At the r2SCAN+rVV10 level, Na2V2P2O [I4/mmm] shows a magnetic moment per atom of 0.00 μ_B/atom.
At the r2SCAN+rVV10 level, AgPb2YSe4 [C2/m, no. 12] shows a magnetic moment per atom of 0.00 μ_B/atom.
At the r2SCAN+rVV10 level, Rb2Te2 [Pbam, no. 55] shows a magnetic moment per atom of 0.00 μ_B/atom.
At the r2SCAN+rVV10 level, Rb2GeS3 [C2/m, no. 12] shows a magnetic moment per atom of 0.00 μ_B/atom.
At the r2SCAN+rVV10 level, La3BiSe3 [C2, no. 5] shows a magnetic moment per atom of 0.00 μ_B/atom.
At the DFT-PBEsol level, BaCuAs [P63/mmc, no. 194] shows a magnetic moment per atom of 0.00 μ_B/atom.
At the DFT-r2SCAN level, Sr2MnFeO6 [Fm-3m, no. 225] shows a magnetic moment per atom of 0.70 μ_B/atom.
At the DFT-r2SCAN level, B1 VC shows a magnetic moment per atom of 0.00 μ_B/atom.
At the DFT-r2SCAN level, In17Mo4S32 [Cmm2, no. 35] (remark: the magnetic order is undecided) shows a magnetic moment per atom of 0.02 μ_B/atom.
At the r2SCAN+rVV10 level, rock-salt GaN [Fm-3m] shows a magnetic moment per atom of 0.00 μ_B/atom.
At the DFT-r2SCAN level, GdPd2Si [Pnma, no. 62] shows a magnetic moment per atom of 1.81 μ_B/atom.
According to DFT-r2SCAN, CsLiSO4 [P4/nbm, no. 125] has a magnetic moment per atom of 0.00 μ_B/atom.
At the DFT-r2SCAN level, Mn2CoGe2 [Pnma, no. 62] shows a magnetic moment per atom of 1.54 μ_B/atom.
At the DFT-r2SCAN level, MnNi4H3 [Cm] shows a magnetic moment per atom of 0.00 μ_B/atom.
According to DFT-r2SCAN, Lu4Cu3AuO12 [Pm] has a magnetic moment per atom of 0.00 μ_B/atom.
According to DFT-r2SCAN, CoSc4Cl5 [C2/m] has a magnetic moment per atom of 0.00 μ_B/atom.
At the r2SCAN+rVV10 level, ThSeS [P4/nmm, no. 129] shows a magnetic moment per atom of 0.00 μ_B/atom.
At the HSEsol level, InSn2Cl5 [P21/c, no. 14] shows a magnetic moment per atom of 0.00 μ_B/atom.
According to HSEsol, double perovskite Cs2BiInCl6 has a magnetic moment per atom of 0.00 μ_B/atom.
At the r2SCAN+rVV10 level, KMg(OH)3 [R3, no. 146] shows a magnetic moment per atom of 0.00 μ_B/atom.
At the r2SCAN+rVV10 level, HfZr4Sb4 [P-6c2, no. 188] shows a magnetic moment per atom of 0.00 μ_B/atom.
According to DFT-r2SCAN, Sr2Ir3Ga [P63/mmc, no. 194] has a magnetic moment per atom of 0.00 μ_B/atom.
At the DFT-PBE level, LiCuSe [P63mc, no. 186] shows a magnetic moment per atom of 0.00 μ_B/atom.
According to HSEsol, wurtz-kesterite Li2ZnGeSe4 has a magnetic moment per atom of 0.00 μ_B/atom.